Computed values

In2AsSb [P3m1], -3% uniaxial strain along [0001]; PBE; strain averaged over the two transverse directions: 0.693 %
WMo2 [P-3m1], -1.2% uniaxial strain along [0001]; PBEsol; strain averaged over the two transverse directions: 0.399 %
CoNiSi4 [I41/amd], -1.6% uniaxial strain along [110]; PBE; strain averaged over the two transverse directions: 0.498 %
BiPd [P63/mmc], +1.6% uniaxial strain along [1-100]; PBEsol; strain averaged over the two transverse directions: -0.665 %
WMo2VS8 [P3m1], +2% uniaxial strain along [11-20]; PBE+D3(BJ); strain averaged over the two transverse directions: -0.368 %
Fe3PtNi [P4mm], +0.8% uniaxial strain along [001]; PBEsol; strain averaged over the two transverse directions: -0.254 %
Li2TiWO6 [R3], +1.2% uniaxial strain along [0001]; PBE; strain averaged over the two transverse directions: -0.275 %
YSc2In2N5 [R3m], +0.75% uniaxial strain along [1-100]; PBE; strain averaged over the two transverse directions: -0.157 %
Sn7Ge3Si2 [P3m1], -1.6% uniaxial strain along [1-100]; PBE; strain averaged over the two transverse directions: 0.559 %
PbZnSSe [P3m1], +1.5% uniaxial strain along [1-100]; PBE+D3(BJ); strain averaged over the two transverse directions: -0.420 %
Al3P2As [P3m1], -0.5% uniaxial strain along [0001]; PBEsol; strain averaged over the two transverse directions: 0.109 %
In2GaAlO6 [R3], +2% uniaxial strain along [0001]; PBEsol; strain averaged over the two transverse directions: -0.385 %
In3PSb2 [I4/mmm], -0.8% uniaxial strain along [001]; PBE; strain averaged over the two transverse directions: 0.226 %
GaAlP2 [P3m1], +3% uniaxial strain along [0001]; LDA; strain averaged over the two transverse directions: -0.530 %
Sr2RuSnO6 [I4/m], +0.8% uniaxial strain along [001]; PBE; strain averaged over the two transverse directions: -0.270 %
hexagonal BaTiS3 [P63/mmc], +0.5% uniaxial strain along [1-100]; PBE; strain averaged over the two transverse directions: -0.119 %